| Crystal | Symmetry | Case | experimental value | Theory | Remark | Result |
|---|---|---|---|---|---|---|
| MgPbS2 | R-3m | (11-20) surface, 5.8 Å film | - | r2SCAN+rVV10 | - | surface energy per unit area 0.85 J m⁻² |
| Pd9AuSn2 | P4/mmm | neutral Pd vacancy (site 4 of 4), 24-atom cell | - | HSE12s | - | electronic density of states near the Fermi level (within about 0.4 eV) 0.432 states/eV per atom |
| LiNbOsSn(110) | F-43m, cubic | 6.7 Å film | - | vdW-DF3-opt1 | doubtful: it includes the strain energy of another functional's geometry | surface energy per unit area 2.13 J m⁻² |
| Zr₄TaN₄ | I4/m, tetragonal | - | - | r2SCAN | - | unit-cell edge length a 7.087 Å; cell parameter along the c axis 4.638 Å; calculated density 8.582 g/cm^3; mean nearest-neighbor separation 2.215 Å; shortest interatomic contact 2.205 Å |
| Ag₃NbS₂Se₂ | Cmm2, orthorhombic | molybdenum-on-niobium substitution, 1 in 4 | - | r2SCAN | - | net spin magnetic moment per cell 0.999 μB; max. atomic spin moment m_s 0.809 μB |
| L12 Pt₃Sn | - | rhenium-on-tin substitution, 1 in 8 | - | r2SCAN | - | unit-cell edge length a 4.020 Å; doped-site bond distance d_avg, averaged over the 12 nearest neighbours 2.787 Å; relative variation of the volume per atom -0.738 % |
| TiMoSe₄ | - | arsenic-on-selenium substitution (next to 1 Mo and 2 Ti) in a sheet, 4.17% As | - | r2SCAN | - | electronic density of states near the Fermi level (within about 0.4 eV) 0.498 states/eV per atom |
| HgAlGaSe₂ | C2/m, monoclinic | - | - | LDA | - | calculated VBM–CBM gap 0.74 eV |
| MgCu₂In₂S₅(010) | Cm, monoclinic | 3.9 Å film | - | PBEsol | - | electron affinity 4.14 eV |
| IrRh₃(111) | Pm-3m, cubic | 8.8 Å film | - | optB88-vdW | - | vacuum work function 5.38 eV |
| Mn₅BeTe₆ | Cm, monoclinic | - | - | PBEsol | not the ground state | isotropic shear modulus μ (Hill approximation) 12.05 GPa; Hill-averaged Young's modulus 32.62 GPa; frequency of the highest optical mode at Γ in the computed cell 406.2 1/cm; max. atomic spin moment m_s 4.405 μB; mixing energy relative to BeTe and MnTe in the F-43m structure 9.124 meV per atom; ν_H 0.354 |
| Mg₃PtAl₃Ge₂ | P-62m, hexagonal | antimony-on-germanium substitution, 1 in 6 | - | MS-PBEl | - | electronic density of states near the Fermi level (within about 0.4 eV) 0.175 states/eV per atom |
| WTiSn₂S₈ | C2/m, monoclinic | neutral hydrogen interstitial, 24-atom cell | - | LDA | - | electronic density of states near the Fermi level (within about 0.4 eV) 0.396 states/eV per atom |
| anticotunnite Li₂O(010) | - | 4.6 Å film | bulk Li2O (Fm-3m): band gap 8.0 eV (single crystal) | HSE06 | - | calculated VBM–CBM gap 3.68 eV |
| TaNbMoP₃ | Amm2, orthorhombic | neutral phosphorus-site vacancy (next to 2 Nb and 4 Ta), 30-atom cell, from the pure elements | - | r2SCAN+SOC | doubtful: it includes the strain energy of another functional's geometry | ΔE_f 4.30 eV |
| MoZnInF₆(11-20) | P312, trigonal | 5.5 Å film | - | PBEsol | - | calculated VBM–CBM gap 1.26 eV |